Computed values

Compound, Case, Theory, Remark, Result
monoclinic P21/c Hf0.5Zr0.5O2 with 6.25% cation-site Er doping and 1.56% of O sites vacant for charge compensation, "coherent with the (001) plane of the polar phase at +2% biaxial strain, in its own most stable orientation, one SQS supercell (Hf15Zr15Er2O63)", r2SCAN+rVV10, -, mean atomic charge of O from Bader analysis -1.35 e
Al(111) with no preadsorbed species, "band of the rock of CH3 bonded to N (the 2nd highest in wavenumber of 3 such; one mode per cell) at the reacting site before the step SiMe3* → SiMe2* + Me* (earlier: SiMe3(NMe2) dissociates at its bond to NMe2), supercell cross-section 1.1 nm²", rev-vdW-DF2, not checked against measurements, IR intensity per cell from the dynamic dipole normal to the surface 0.3 km/mol